When SnGe₃Pb₆ [R3m] is calculated with rSCAN (remark: doubtful: it includes the strain energy of another functional's geometry), the formation energy is 0.25 eV/atom.
We ran PET-OMAD-S (machine-learned potential) on Cd3SeTe2 [C222] and found that its formation energy is -0.35 eV/atom.
We ran HSE06 on SnC₂N₂S₂ [P1̄] (remark: doubtful: it includes the strain energy of another functional's geometry) and found that its formation energy is 0.17 eV/atom.
When SnPt₂S₃Se₃ [P3m1] is calculated with rev-vdW-DF2, the formation energy is -0.40 eV/atom.
When Ga₈P₄As₃Sb [P3m1] is calculated with PBEsol, the formation energy is -0.29 eV/atom.
We ran SevenNet-0 (machine-learned potential) on NiGe₃S₄ [Pmmm] and found that its formation energy is -0.10 eV/atom.
When barium aluminum niobate (Ba₂AlNbO₆) [Fm3̄m] is calculated with WC (remark: doubtful: it includes the strain energy of another functional's geometry), the formation energy is -3.16 eV/atom.
We ran PBEsol on Zr₄Mn₂Ir₄NiPtAl₄ [I4̄2m] and found that its formation energy is -0.74 eV/atom.
When Co₃Ge₂Te₂ [R3̄m] is calculated with PBEsol, the formation energy is 0.11 eV/atom.
We ran LDA on silicon carbide (SiC) [P6₃/mmc] (remark: doubtful: it includes the strain energy of another functional's geometry) and found that its formation energy is 0.34 eV/atom. When SiC (phase not stated) is measured, the formation enthalpy is -15 kcal/mol, or -0.325 eV/atom (298 K).
When the Mn-Co-Zn compound Mn₅Co₆Zn [Cmmm] is calculated with r2SCAN (remark: doubtful: it includes the strain energy of another functional's geometry), the formation energy is -0.08 eV/atom.
We ran rSCAN on cobalt tin antimonide (Co₃Sn₂Sb) [P4/mmm] (remark: doubtful: it includes the strain energy of another functional's geometry) and found that its formation energy is 0.32 eV/atom.
When Pd8Al [I4/mmm] is calculated with r2SCAN (remark: doubtful: it includes the strain energy of another functional's geometry), the formation energy is -0.31 eV/atom.
We ran r2SCAN+D3(BJ) on BaSbTe₂F [C2/m] and found that its formation energy is -1.73 eV/atom.
We ran SevenNet-l3i5 (machine-learned potential) on tin platinum telluride (Sn₃Pt₂Te₁₀) [P3̄m1] (remark: doubtful: it includes the strain energy of another functional's geometry) and found that its formation energy is -0.22 eV/atom.
When tin platinum selenide (SnPtSe₄) [C2/m] is calculated with HSE06 (remark: doubtful: it includes the strain energy of another functional's geometry), the formation energy is -0.46 eV/atom.
We ran rVV10 on BiSbSeTe2 [R3m] and found that its formation energy is -0.22 eV/atom.
We ran PBEsol on HfAu8 [I4/mmm] and found that its formation energy is -0.19 eV/atom.
When HfTiTl4Al6 [I-42m] is calculated with PET-MAD-S 1.6 (machine-learned potential), the formation energy is 0.02 eV/atom.
We ran PET-OMAD-S (machine-learned potential) on Ti3WC2N2 [R-3m] and found that its formation energy is -1.24 eV/atom.
We ran optB88-vdW on hafnium zirconium tantalum sulfide (HfZrTaS₆) [R3] and found that its formation energy is -1.64 eV/atom.
When the Ir-Li-Al compound Ir₆LiAl₅ [Cmmm] is calculated with MS-B86bl (remark: doubtful: it includes the strain energy of another functional's geometry), the formation energy is -0.90 eV/atom.
We ran HSE06 on the Nb-Al compound Nb₂Al [I4/mmm] and found that its formation energy is -0.22 eV/atom.
When Ti6IrCu [Pm-3] is calculated with r2SCAN, the formation energy is -0.32 eV/atom.